DFT results

compound; space group; system; theory; remark; highest optical phonon frequency at Γ [cm-1]
K2SnBr6; Fm-3m; at 2 GPa; MACE-MPA-0 (machine-learned potential); without LO-TO splitting; 221
TlBiI4; Cmmm; -; PET-OMAD-S (machine-learned potential); without LO-TO splitting; 118